Computed values

crystal & space group & theory & result \\
\hline
yttrium iron iridium phosphide Y₂FeIr₃P₄ & No. 115 & r2SCAN meta-GGA & average Y Bader charge 1.79 e; average Fe Bader charge 0.41 e; average Ir Bader charge -0.82 e; average P Bader charge -0.38 e \\
AgSO₃F & No. 4 & r2SCAN meta-GGA & average Ag Bader charge 0.81 e; average S Bader charge 4.04 e; average O Bader charge -1.37 e; average F Bader charge -0.73 e \\
Sc2WO6 & P321 & r2SCAN meta-GGA & average Sc Bader charge 2.16 e; average W Bader charge 3.17 e; average O Bader charge -1.25 e \\
KMnAsCl₆ & No. 149 & r²SCAN+U+rVV10 & average K Bader charge 0.87 e; average Mn Bader charge 1.46 e; average As Bader charge 1.38 e; average Cl Bader charge -0.62 e \\
Ni3Pt4Sb & I4/mmm & r2SCAN meta-GGA & average Ni Bader charge 0.38 e; average Pt Bader charge -0.50 e; average Sb Bader charge 0.87 e \\
Pb4MnSb6S14 & P21/c & r2SCAN meta-GGA & average Pb Bader charge 1.13 e; average Mn Bader charge 1.28 e; average Sb Bader charge 1.24 e; average S Bader charge -0.94 e \\
Pd-Au-Zn compound Pd₃Au₄Zn₄ & No. 71 & r2SCAN meta-GGA & average Pd Bader charge -0.31 e; average Au Bader charge -0.35 e; average Zn Bader charge 0.58 e \\
Y8As3PSe4 & R-3m & r2SCAN meta-GGA & average Y Bader charge 1.77 e; average As Bader charge -1.98 e; average P Bader charge -2.09 e; average Se Bader charge -1.54 e \\
bismuth molybdenum oxide BiMoO₄ & No. 30 & r²SCAN+U & average Bi Bader charge 2.07 e; average Mo Bader charge 2.60 e; average O Bader charge -1.17 e \\
Hf-Ta-Fe compound HfTaFe₂ & No. 123 & r2SCAN meta-GGA & average Hf Bader charge 1.25 e; average Ta Bader charge 0.82 e; average Fe Bader charge -1.04 e \\
Li₄ScIn₃Si₈O₂₄ & No. 3 & r2SCAN meta-GGA & average Li Bader charge 0.91 e; average Sc Bader charge 2.16 e; average In Bader charge 2.04 e; average Si Bader charge 3.34 e; average O Bader charge -1.61 e \\
Ag2CuAlF6 & C2/m & r2SCAN meta-GGA & average Ag Bader charge 0.72 e; average Cu Bader charge 0.79 e; average Al Bader charge 2.64 e; average F Bader charge -0.81 e \\
Ag2Ga2Se3S & C2 & r2SCAN meta-GGA & average Ag Bader charge 0.37 e; average Ga Bader charge 1.15 e; average Se Bader charge -0.72 e; average S Bader charge -0.88 e \\
C₉H₁₁CdClN₆O & No. 2 & r²SCAN+rVV10 & average Cd Bader charge 1.31 e; average C Bader charge 0.47 e; average O Bader charge -1.25 e; average N Bader charge -0.74 e; average H Bader charge 0.08 e; average Cl Bader charge -0.71 e \\
NbRh5Pt6 & Immm & r2SCAN meta-GGA & average Nb Bader charge 1.68 e; average Rh Bader charge 0.08 e; average Pt Bader charge -0.35 e \\
Ti2GaB2 & Cmmm & r2SCAN meta-GGA & average Ti Bader charge 1.36 e; average Ga Bader charge -0.61 e; average B Bader charge -1.05 e \\
Co-Ni-Ga compound CoNi₃Ga₄ & No. 139 & r2SCAN meta-GGA & average Co Bader charge -0.21 e; average Ni Bader charge -0.36 e; average Ga Bader charge 0.32 e \\
MgNi4B & P6/mmm & r2SCAN meta-GGA & average Mg Bader charge 1.64 e; average Ni Bader charge -0.35 e; average B Bader charge -0.25 e \\
C7H15B10N & P-1 & r²SCAN+rVV10 & average C Bader charge -0.23 e; average H Bader charge -0.36 e; average B Bader charge 0.84 e; average N Bader charge -1.30 e \\
Au4InBi2Sb & I4/mmm & r²SCAN+rVV10 & average Au Bader charge -0.63 e; average In Bader charge 0.76 e; average Bi Bader charge 0.64 e; average Sb Bader charge 0.48 e \\
Na₃AsSe₄ & No. 217 & r²SCAN+rVV10 & average Na Bader charge 0.86 e; average As Bader charge 0.63 e; average Se Bader charge -0.80 e \\
Sc-Pt-Sn compound ScPt₉Sn₂ & No. 123 & r2SCAN meta-GGA & average Sc Bader charge 1.73 e; average Pt Bader charge -0.47 e; average Sn Bader charge 1.23 e \\
Sr3Sn5 & Cmcm & r2SCAN meta-GGA & average Sr Bader charge 1.35 e; average Sn Bader charge -0.81 e \\
Sr₃TeO₆ & No. 148 & r2SCAN meta-GGA & average Sr Bader charge 1.62 e; average Te Bader charge 3.42 e; average O Bader charge -1.38 e \\
Cs2BaI2Cl2 & I4/mmm & r²SCAN+rVV10 & average Cs Bader charge 0.86 e; average Ba Bader charge 1.54 e; average I Bader charge -0.80 e; average Cl Bader charge -0.83 e \\
Mn₄O₇F & No. 9 & r²SCAN+U & average Mn Bader charge 2.01 e; average O Bader charge -1.04 e; average F Bader charge -0.73 e \\
Ti4Mn5Al & P4/mmm & r2SCAN meta-GGA & average Ti Bader charge 1.10 e; average Mn Bader charge -0.99 e; average Al Bader charge 0.53 e \\
Na₃UGe₂Te₆ & No. 12 & r²SCAN+rVV10 & average Na Bader charge 0.85 e; average U Bader charge 1.75 e; average Ge Bader charge 0.54 e; average Te Bader charge -0.89 e \\
scandium nickel rhodium boride Sc₂Ni₂Rh₄B & No. 139 & r2SCAN meta-GGA & average Sc Bader charge 1.62 e; average Ni Bader charge -0.18 e; average Rh Bader charge -0.72 e; average B Bader charge 0.00 e \\
HfTa2Se4S2 & Pm & r²SCAN+rVV10 & average Hf Bader charge 2.11 e; average Ta Bader charge 1.66 e; average Se Bader charge -0.82 e; average S Bader charge -1.07 e \\
sodium ruthenium niobium oxide Na₂RuNbO₆ & No. 14 & r2SCAN meta-GGA & average Na Bader charge 0.89 e; average Ru Bader charge 2.20 e; average Nb Bader charge 2.85 e; average O Bader charge -1.14 e \\
CsLaSnSe3 & P21/m & r²SCAN+rVV10 & average Cs Bader charge 0.80 e; average La Bader charge 1.84 e; average Sn Bader charge 0.72 e; average Se Bader charge -1.12 e \\